We ran r2SCAN+SOC on Zr3Y3Sb2As4 (P-1) (remark: doubtful: it includes the strain energy of another functional's geometry) and found that its energy of mixing from YZrSb2 and YZrAs2 in the R-3m structure is 27.13 meV/atom.